4H-SiC (P63mc), B on Si's site next to Mg on Si's site, 4H polytype, charge +1, spin 1, on the quasi-cubic site of Si and the quasi-cubic site of Si, about C1 symmetry, nucleus: C with 3 Si at 1.86 to 1.87 Å and 1 Mg at 2.19 Å, 3.37 Å from the atom with the most spin
functional: PBEsol on HSE06 geometries
A_iso(¹³C): 13.3 MHz
dipolar ¹³C hyperfine coupling constant T (A∥ = a_iso + 2T): 13.6 MHz
Voronoi spin population of the atom: 0.309 electrons

cubic diamond (carbon), O_C–B_C center, charge -2, spin 1/2, about C1 symmetry, nucleus: C with 3 C at 1.47 to 1.49 Å, with the most spin
functional: DD-PBE0 on HSE06 geometries
A_iso(¹³C): 171 MHz
dipolar ¹³C hyperfine coupling constant T (A∥ = a_iso + 2T): 64.3 MHz
Voronoi spin population of the atom: 0.537 electrons